Simulation summary

Q: What does CCSD(T)//ωB97X-D3(BJ) give for gaseous B(SiH3) (name: (silyl)boron) (remark: not checked against measurements; a structure keeps a stray imaginary mode)?
A: The vertical IP is 8.50 eV, the adiabatic ionisation energy is 8.28 eV, the E(neutral) − E(anion) with both at the neutral equilibrium geometry is 0.72 eV and the EA_adiab is 0.89 eV.

Task: estimate the CCSD(T)//ωB97X-D3(BJ) result for gaseous Te(vinyl)2 (name: divinyltellurium) (remark: not checked against measurements).
Answer: vertical IP 7.83 eV and adiabatic ionisation energy 7.69 eV